Calculations on L10 PtCo (biaxially strained by -2.25% in the (001) plane, cell otherwise fixed) with DFT-PBEsol yield a mean nearest-neighbor separation of 2.594 angstrom, a minimum first-shell distance around Pt of 2.594 angstrom and a distance from platinum to the furthest atom in its first coordination sphere of 2.595 angstrom. Calculations on InBi (indium bismuthide) [No. 129] (biaxially strained by +2.4% in the (110) plane, cell otherwise fixed) with DFT-r2SCAN yield a mean nearest-neighbor separation of 3.103 angstrom, a minimum first-shell distance around Bi of 3.103 angstrom and a distance from bismuth to the furthest atom in its first coordination sphere of 3.103 angstrom. Calculations on MoIr7 [P-6m2] (on the lattice of MoCo7) with DFT-PBEsol yield a mean nearest-neighbor separation of 2.457 angstrom and a mean bond length between the Ir site and its 12 nearest neighbours of 2.477 angstrom. Calculations on LiIrNiGa [F-43m] (on the lattice of MgIrNiGa) with DFT-PBEsol yield a mean nearest-neighbor separation of 2.592 angstrom and a mean bond length between the Li site and its 8 nearest neighbours of 2.592 angstrom. With DFT-PBEsol, we obtain for Cd₂BeTe₂Se [No. 8] (keeping the BeZn₂Te₂Se lattice) a mean nearest-neighbor separation of 2.437 angstrom and a mean bond length between the Cd site and its 4 nearest neighbours of 2.623 angstrom. With DFT-HSE06, we obtain for monoclinic TaBiBa₂O₆ (+1.5% axial strain along [001] at fixed cross-section) a mean nearest-neighbor separation of 2.178 angstrom, a minimum first-shell distance around Ta of 1.995 angstrom and a distance from tantalum to the furthest atom in its first coordination sphere of 2.002 angstrom. With DFT-PBEsol, we obtain for Al₄NiCo₃ [No. 229] (keeping the Co₃PtAl₄ lattice) a mean nearest-neighbor separation of 2.508 angstrom and a mean bond length between the Ni site and its 8 nearest neighbours of 2.508 angstrom. Calculations on Ti₄SrBa₅O₁₄ [No. 38] (+1% axial strain along [001] at fixed cross-section) with DFT-r2SCAN yield a mean nearest-neighbor separation of 2.172 angstrom, a minimum first-shell distance around Sr of 2.638 angstrom and a distance from strontium to the furthest atom in its first coordination sphere of 2.865 angstrom.